Br5Cs2MoO (space group I4mm), (1 0 0) face, 11.2 Å thick film
functional: DFT-HSE06
maximum spin magnetic moment on a single atom: 0.480 μB

AlO4W (space group C2/m), Re dopant on an Al site (ReAl), 1/8 substitution
functional: DD-RSH-CAM
maximum spin magnetic moment on a single atom: 1.765 μB

CsFeGaF6 (space group P312), (11-20) surface, 8.1 Å film
functional: DFT (LDA)
maximum spin magnetic moment on a single atom: 3.627 μB

Al2FeLaO6 (space group R3)
functional: optB88-vdW
remark: not the ground state
maximum spin magnetic moment on a single atom: 4.007 μB

4Hb-S2Ta, vanadium dopant on a Ta site (site 1 of 2), 1/12 substitution
functional: HSE06+D3(BJ)
maximum spin magnetic moment on a single atom: 2.083 μB

V3PO7, (11-20) film, about 8 Å thick (on the ordered crystal's own axes), with Ti for the outermost V
functional: DFT-HSE06
maximum spin magnetic moment on a single atom: 2.194 μB

ErLiNiSn (space group F-43m)
functional: MS0
maximum spin magnetic moment on a single atom: 2.867 μB

Ca2SeTe (space group P4/mmm), As dopant on a Se site (AsSe), x_As = 25%
functional: MS-PBEl
remark: doubtful: differences from other cells or methods may come from unequal k-meshes, smearings or other settings
maximum spin magnetic moment on a single atom: 0.290 μB